DFT results

## Ti5Se4 in I4/m, Sr incorporated on the Ti sublattice (12-fold site), 1 in 15
r²SCAN results
density of states within about 0.4 eV of the Fermi level: 0.786 states/eV per atom

## Hg2PoTe in P4/mmm
HISS results
density of states within about 0.4 eV of the Fermi level: 0.411 states/eV per atom
energy of mixing from HgPo and HgTe in the Fm-3m structure: 4.440 meV/atom

## Pt3NiSe8 in R-3m
r²SCAN+rVV10 results
density of states within about 0.4 eV of the Fermi level: 0.193 states/eV per atom

## Mn3Ge in P63/mmc, In substituting for Ge, 1 in 6
HSE06 results
density of states within about 0.4 eV of the Fermi level: 0.502 states/eV per atom
spin polarisation near the Fermi level: -54.06 %
net spin moment of the cell: 75.67 μB
largest spin moment on one atom: 4.282 μB